Computed values

formula	system	theory	remark	result
amorphous gallium-zinc oxide (1:2 Ga:Zn)	Zn atom (bonded to 4 O; to 5 O without the defect; 3.87 Å from the defect) at interstitial H (charge -1; as a hydroxyl; nearest metals Zn at 2.3 Å, Zn at 2.4 Å, Zn at 2.6 Å, Zn at 2.7 Å and Ga at 3.0 Å)	r²SCAN	such values missed their lab check; a learned potential made the glass; metals trap two of the electrons, and in HSE06 such forms are almost never as stable as charge +1; includes a lasting rearrangement of the glass	⁶⁷Zn quadrupole coupling constant (C_Q) 32.5 MHz; asymmetry parameter of the nuclear quadrupole interaction 0.84
amorphous gallium-zinc oxide (1:1 Ga:Zn)	Zn atom (bonded to 4 O; 3.59 Å from the defect) at an O vacancy (charge +2; the missing O was bonded to 2 Ga and 1 Zn; nearest metals Ga at 1.8 Å, Zn at 2.5 Å, Ga at 2.6 Å, Ga at 2.7 Å and Ga at 3.4 Å)	r²SCAN	such values missed their lab check; a learned potential made the glass; includes a lasting rearrangement of the glass	⁶⁷Zn quadrupole coupling constant (C_Q) 31.8 MHz; asymmetry parameter of the nuclear quadrupole interaction 0.81
amorphous indium-zinc oxide (1:2 In:Zn)	Zn atom (bonded to 4 O at 1.95 to 1.99 Å) (the higher in coupling of 2 such), sample 7, generated by quenching, no defect introduced	HSE06 on r2SCAN geometries	such values missed their lab check; a learned potential made the glass	⁶⁷Zn quadrupole coupling constant (C_Q) 22.0 MHz
amorphous In-Ga-Zn-O (In:Ga:Zn = 2:1:3)	Zn atom (bonded to 4 O; 3.45 Å from the defect) at an O vacancy holding two H (charge +2; as one H on metal and a hydroxyl; the missing O was bonded to 1 Ga and 3 Zn; nearest metals Zn at 1.9 Å, Zn at 2.0 Å, Zn at 2.3 Å, Ga at 3.1 Å and Zn at 3.4 Å)	r²SCAN	such values missed their lab check; a learned potential made the glass	⁶⁷Zn quadrupole coupling constant (C_Q) 18.5 MHz; asymmetry parameter of the nuclear quadrupole interaction 0.29
amorphous gallium-zinc oxide (1:5 Ga:Zn)	Zn atom (bonded to 4 O; 3.84 Å from the defect) at an O vacancy holding one H (charge +1; as H on metal; the missing O was bonded to 1 Ga and 2 Zn; nearest metals Zn at 1.7 Å, Zn at 1.9 Å, Ga at 2.4 Å, Zn at 2.8 Å and Zn at 2.8 Å)	HSE06 on r2SCAN geometries	such values missed their lab check; a learned potential made the glass	⁶⁷Zn quadrupole coupling constant (C_Q) -16.2 MHz
amorphous indium-zinc oxide (1:5 In:Zn)	Zn atom (bonded to 4 O; 3.97 Å from the defect) at an O vacancy (charge 0; the missing O was bonded to 4 Zn; nearest metals Zn at 1.7 Å, Zn at 1.7 Å, Zn at 1.8 Å, Zn at 2.4 Å and Zn at 3.2 Å)	r²SCAN	such values missed their lab check; a learned potential made the glass	⁶⁷Zn quadrupole coupling constant (C_Q) 17.9 MHz; asymmetry parameter of the nuclear quadrupole interaction 0.41
amorphous In-Zn oxide (In:Zn = 1:3)	Zn atom (bonded to 4 O; 3.53 Å from the defect) at an O vacancy (charge 0; the missing O was bonded to 1 In and 3 Zn; nearest metals Zn at 1.8 Å, Zn at 1.9 Å, In at 2.2 Å, Zn at 2.8 Å and Zn at 3.4 Å)	LAK on r2SCAN geometries	such values missed their lab check; a learned potential made the glass	⁶⁷Zn quadrupole coupling constant (C_Q) 16.8 MHz